Simulation summary

Q: What does r2SCAN+U give for monoclinic Na2MgCo3O8 (C2/m)?
A: The VB effective density of states at room temperature is 3.8e+20 per cm³, the energy separation to the next valence band of the same spin is 0.06 eV and the absolute energy difference between the majority- and minority-spin VBMs is 0.02 eV.

Q: What does r2SCAN+rVV10 give for monoclinic K2SrUTe4 (P2/m)?
A: The VB effective density of states at room temperature is 3.2e+19 per cm³, the energy separation to the next valence band of the same spin is 0.37 eV and the absolute energy difference between the majority- and minority-spin VBMs is 0.56 eV.

Q: What does r2SCAN+U give for triclinic Gd5Mo2O12 (P1)?
A: The VB effective density of states at room temperature is 5.3e+20 per cm³, the energy separation to the next valence band of the same spin is 0.68 eV and the absolute energy difference between the majority- and minority-spin VBMs is 0.65 eV.

Q: What does r2SCAN+U give for monoclinic Li2Ni3F8 (C2/m)?
A: The VB effective density of states at room temperature is 1.5e+20 per cm³, the energy separation to the next valence band of the same spin is 0.25 eV and the absolute energy difference between the majority- and minority-spin VBMs is 0.11 eV.